Computed values

The etch step *TiF2 + *O + HF(g) + H2O(g) → *TiF2-F + *O-H + H2O(g), where F is shared with Ti (HF splitting its H-F bond over TiF2 and O, with H2O as the proton's relay) on fluorinated anatase TiO2(101), with 5.2 terminal F and 5.2 bridging F per nm² (1.16 nm² slab cell) was studied in r2SCAN+rVV10 (remark: the saddle covers only a later part of the step), where its Ti-F distance at the transition state (a bond that the reaction forms) equals 1.99 Å, its O-H distance at the transition state (a bond that the reaction forms, shorter of two) equals 0.98 Å, its O-H distance at the transition state (a bond that the reaction forms, longer of two) equals 1.51 Å, its F-H distance at the transition state (a bond that the reaction breaks) equals 3.56 Å, its O-H distance at the transition state (a bond that the reaction breaks) equals 1.05 Å and its lower bound on the transition state's imaginary frequency equals 66 cm-1.